Simulation summary

AgBi5Te2 in P-3m1 / r²SCAN+rVV10 / D_calc: 8.78 g/cm3 / E_compound − E_competing phases: 33 meV per atom / cohesive energy of the solid: 2.70 eV atom⁻¹ / density of states at the Fermi energy: 0.058 per eV per atom
SrW2O6 in C2/m / r²SCAN+U / D_calc: 7.07 g/cm3 / E_compound − E_competing phases: 80 meV per atom
NdCrOSe2 in C2/m / DFT-r2SCAN / D_calc: 6.62 g/cm3 / E_compound − E_competing phases: -22 meV per atom
LiCoSiO4 in P4122 / r²SCAN+U / D_calc: 4.37 g/cm3 / E_compound − E_competing phases: 14 meV per atom